Computed values

[r2SCAN+rVV10] Cs2SrH2F2 (space group I4/mmm): electron density-of-states effective mass = 0.57 mₑ, 300 K effective density of conduction-band states N_C = 1.1e+19 cm^-3, splitting between the lowest and second-lowest conduction bands = 0.77 eV, m_h = 1.8 mₑ, m*_DOS,h = 8.2 mₑ, N_v at room temperature = 5.8e+20 cm^-3